{"compound": "Sr4RuGaO8", "space_group": "Cmmm", "method": "r2SCAN+SOC", "remark": "not the ground state", "largest spin moment on one atom [μB]": 2.001, "largest orbital moment on one atom, in size [μB]": 0.022}
{"compound": "Ni2PtF8", "space_group": "No. 12", "method": "r2SCAN+rVV10", "remark": "not the ground state", "largest spin moment on one atom [μB]": 1.752}
{"compound": "Al6As5Sb", "space_group": "No. 146", "system": "Sn dopant on a Sb site, 1 in 4", "method": "B1WC", "largest spin moment on one atom [μB]": 0.133}
{"compound": "Cr3Se4", "space_group": "No. 2", "method": "HSEsol", "largest spin moment on one atom [μB]": 3.445, "expt.": "Cr3Se4 (C2/m): ordered moment = 3 μB (for Cr, 4.2 K, Cr II site)"}
{"compound": "Rb5AgSb2", "space_group": "No. 166", "system": "neutral Sb-site vacancy, 32-atom cell", "method": "DD-RSH-CAM", "largest spin moment on one atom [μB]": 0.077}
{"compound": "BaSrSi", "space_group": "No. 216", "system": "neutral Ba-site vacancy, 24-atom cell", "method": "N12", "largest spin moment on one atom [μB]": 0.094}
{"compound": "RbVBr3", "system": "film, in (10-10) orientation,, about 13 Å thick", "method": "BEEF-vdW", "largest spin moment on one atom [μB]": 2.643}
{"compound": "TiMnTe4", "space_group": "No. 164", "method": "HSEsol", "largest spin moment on one atom [μB]": 3.946}
{"compound": "Ga4Al2P5As", "space_group": "No. 156", "system": "neutral Ga-site vacancy (site 2 of 4), 36-atom cell", "method": "PBEsol+SOC", "largest spin moment on one atom [μB]": 0.248, "largest orbital moment on one atom, in size [μB]": 0.000}
{"compound": "Ba2RuAlO6", "space_group": "No. 166", "method": "rev-vdW-DF2", "remark": "not the ground state", "largest spin moment on one atom [μB]": 1.834}
{"compound": "Ba2UNiO6", "space_group": "No. 225", "method": "BLYP+U", "largest spin moment on one atom [μB]": 1.725}
{"compound": "TiMnO4(001) surface", "space_group": "No. 13", "system": "7.3 Å film", "method": "DFT-PBEsol", "remark": "not the ground state", "largest spin moment on one atom [μB]": 2.447}
{"compound": "VIrCoAl", "space_group": "No. 216", "method": "hybrid DFT (HSE06)", "largest spin moment on one atom [μB]": 1.757}
{"compound": "CsCr5S8", "space_group": "No. 12", "method": "DFT (LDA)", "remark": "not the ground state", "largest spin moment on one atom [μB]": 3.255}
{"compound": "calcite-type FeBO3", "method": "AM05", "largest spin moment on one atom [μB]": 3.779, "expt.": "ordered moment = 4.7 μB (for Fe, 77 K)"}
{"compound": "karelianite (V2O3)", "method": "hybrid DFT (HSE06)", "largest spin moment on one atom [μB]": 1.666, "expt.": "ordered moment = 1.2 μB (for V)"}